First-principles data

At the r2SCAN and r2SCAN+rVV10 level, orthorhombic Au₂S₃Sn [Cmc2₁] (remark: signs depend on the cell's orientation) shows an ionic Pockels tensor component r23^ion of 0.24 pm/V, an ionic Pockels tensor component r13^ion of 0.31 pm/V, an ionic Pockels tensor component r51^ion of 0.60 pm/V, an ionic Pockels tensor component r42^ion of -0.21 pm/V and an ionic Pockels tensor component r33^ion of 0.07 pm/V.

According to r2SCAN and r2SCAN+rVV10, monoclinic Cd₂HgS₃ [Cc] (remark: signs depend on the cell's orientation) has an ionic Pockels tensor component r33^ion of 4.36 pm/V, an ionic Pockels tensor component r21^ion of 2.81 pm/V, an ionic Pockels tensor component r62^ion of 2.42 pm/V, an ionic Pockels tensor component r11^ion of -2.17 pm/V, an ionic Pockels tensor component r23^ion of -2.31 pm/V and an ionic Pockels tensor component r51^ion of -1.84 pm/V.

At the r2SCAN and r2SCAN+rVV10 level, BaSrTeSe [R3m] (remark: signs depend on the cell's orientation) shows an ionic Pockels tensor component r51^ion of 0.16 pm/V, an ionic Pockels tensor component r13^ion of 0.14 pm/V, an ionic Pockels tensor component r22^ion of 0.03 pm/V and an ionic Pockels tensor component r33^ion of 0.35 pm/V.

According to r2SCAN, Mg2InSbO6 [R3] (remark: signs depend on the cell's orientation) has an ionic Pockels tensor component r13^ion of -2.14 pm/V, an ionic Pockels tensor component r22^ion of -0.02 pm/V, an ionic Pockels tensor component r11^ion of -0.13 pm/V, an ionic Pockels tensor component r41^ion of 0.17 pm/V, an ionic Pockels tensor component r51^ion of 0.03 pm/V and an ionic Pockels tensor component r33^ion of -0.93 pm/V.